Simulation summary

r2SCAN+rVV10 predicts that the (010) surface of Ag2SnTe3 [Imm2] (ending in AgTe over SnTe) has a displacement of surface silver atoms away from the middle of the slab of -0.63 Å and a displacement of surface tellurium atoms away from the middle of the slab of 0.12 Å.